According to GGA-PBEsol, hexagonal NbPtCu intermetallic (P-6m2) has a density of states within about 0.2 eV of the Fermi level of 0.656 states/eV per atom, a mean Fermi velocity of 5.116 10⁵ m/s, a shear modulus (Hill average) of 85.52 GPa, a Young's modulus (Hill average) of 228.4 GPa, an elastic constant C11 of 386.9 GPa and an elastic constant C12 of 214.1 GPa.
According to PET-OMat-S (machine-learned potential), the Pt_Ag defect (site 3 of 4) in triclinic ordered AgTe0.5S0.5 (P1) (1 in 16) has a substitution energy of -0.07 eV.
At the HSE level, the (001) surface of RbHgSbSe3 (P21/c) (12.6 Å film) shows a surface energy of 0.19 J/m2.
At the GGA-PBEsol level, the (110) surface of tetragonal FePt5Zn4 intermetallic (P4/mmm) (7.9 Å film) shows a net magnetic moment of 0.34 μB/atom.
At the rMS-RPBEl level, Ta3TeS (Cmcm) (remark: doubtful: it includes the strain energy of another functional's geometry) shows an energy of mixing from Ta3Te2 and Ta3S2 in the I4/mmm structure of -22.88 meV/atom.
According to GGA-PBEsol, tetragonal Ti3Au4Al intermetallic (I4/mmm) has a density of states within about 0.2 eV of the Fermi level of 0.771 states/eV per atom, a spin polarisation near the Fermi level of 4.45 %, a shear modulus (Hill average) of 40.20 GPa, a Young's modulus (Hill average) of 111.0 GPa, an elastic constant C11 of 219.4 GPa and an elastic constant C12 of 97.49 GPa.
According to GGA-PBEsol, a neutral Pt-on-Sn antisite in Pt4Sn (C2/c) (30-atom cell) has a density of states within about 0.4 eV of the Fermi level of 0.761 states/eV per atom.
According to r²SCAN+D3(BJ), Te4Bi3AsCl4 (Cm) has a formation energy of -0.63 eV/atom.